r2SCAN+U run on sodium copper iron oxide Na₂CuFeO₄ [P2/m], (201̄) surface finished: surface energy σ = 1.0 J m-2
r²SCAN run on CeV2O5 [Pbam], (201) surface finished: surface energy σ = 1.3 J m-2
r2SCAN+rVV10 run on double perovskite Sr₂CaWO₆ [P2₁/c], (113̄) surface finished: surface energy σ = 1.3 J m-2
r²SCAN run on lithium calcium copper nitride LiCa₂CuN₂ [P4₂/mnm], (112) surface finished: surface energy σ = 1.2 J m-2
PBEsol run on Nb-Pt compound NbPt₂ [Immm], (110) surface finished: surface energy σ = 2.2 J m-2
r2SCAN+U run on NiS₃O₉ [Cc], (201̄) surface finished: surface energy σ = 0.3 J m-2
r²SCAN run on ScSbS₃ [Pnma], (001) surface finished: surface energy σ = 0.1 J m-2
r²SCAN run on TiW5 [Cmmm], (151) surface finished: surface energy σ = 3.5 J m-2